Simulation summary

Cs$_{3}$Cr$_{2}$Cl$_{7}$ (space group I4/mmm) was studied in HSE, where its calculated minimum direct energy gap equals 1.20 eV.

Ac(SO$_{4}$)F (space group C2/m) was studied in HSE, where its calculated minimum direct energy gap equals 7.54 eV, its calculated SOC-corrected band gap equals 7.54 eV and its calculated smallest direct gap including spin–orbit coupling (SOC) equals 7.54 eV.

C$_{4}$H$_{6}$N$_{6}$O (space group Cc) was studied in r2SCAN+rVV10, where its calculated minimum direct energy gap equals 4.41 eV.

Within HSE, RbSrRhF$_{6}$ (space group Imma) is found to have a calculated minimum direct energy gap of 3.36 eV and a calculated SOC-corrected band gap of 3.32 eV.